{"formula": "a-InGaZnO4 (low density, 5.53 g/cc)", "case": "Ga atom (bonded to 4 O; 3.89 Å from the defect) at an O vacancy holding one H (charge +1; as H on metal; the missing O was bonded to 1 In and 2 Ga; nearest metals Ga at 1.7 Å, In at 2.2 Å, Ga at 2.5 Å, Zn at 3.0 Å and Ga at 3.5 Å)", "xc": "HSE06 on r2SCAN geometries", "remark": "such values missed their lab check; a learned potential made the glass", "⁷¹Ga quadrupolar coupling constant C_Q [MHz]": -10.7}
{"formula": "amorphous Ga2O3 (a-Ga2O3)", "case": "Ga atom (bonded to 5 O; 3.38 Å from the defect) at interstitial H (charge +1; as a hydroxyl; nearest metals Ga at 2.4 Å, Ga at 2.5 Å, Ga at 2.8 Å, Ga at 3.3 Å and Ga at 3.3 Å)", "xc": "LAK on r2SCAN geometries", "remark": "such values missed their lab check; a learned potential made the glass; includes a lasting rearrangement of the glass", "⁷¹Ga quadrupolar coupling constant C_Q [MHz]": -21.3}
{"formula": "a-In–Ga–Zn–O with cation ratio In:Ga:Zn = 5:1:3", "case": "Ga atom (bonded to 4 O; 3.92 Å from the defect) at an O vacancy (charge +2; the missing O was bonded to 2 In and 1 Zn; nearest metals Zn at 2.0 Å, In at 2.4 Å, In at 2.5 Å, In at 3.4 Å and In at 3.5 Å)", "xc": "HSE06 on r2SCAN geometries", "remark": "such values missed their lab check; a learned potential made the glass", "⁷¹Ga quadrupolar coupling constant C_Q [MHz]": 19.3}
{"formula": "a-In–Ga–Zn–O with cation ratio In:Ga:Zn = 2:2:1", "case": "Ga atom (bonded to 4 O; 3.45 Å from the defect) at interstitial H (charge -1; as a hydroxyl; nearest metals Ga at 2.3 Å, Ga at 2.8 Å, In at 2.9 Å, Zn at 2.9 Å and In at 3.3 Å)", "xc": "r2SCAN", "remark": "such values missed their lab check; a learned potential made the glass; metals trap two of the electrons, and in HSE06 such forms are almost never as stable as charge +1; includes a lasting rearrangement of the glass; the sign means little, as η is near 1", "⁷¹Ga quadrupolar coupling constant C_Q [MHz]": -17.3, "EFG asymmetry parameter η": 0.94}
{"formula": "a-In–Ga–Zn–O with cation ratio In:Ga:Zn = 1:3:2", "case": "Ga atom (bonded to 4 O at 1.81 to 1.91 Å), defect-free, melt-quenched sample 4", "xc": "LAK on r2SCAN geometries", "remark": "such values missed their lab check; a learned potential made the glass; the sign means little, as η is near 1", "⁷¹Ga quadrupolar coupling constant C_Q [MHz]": -15.0}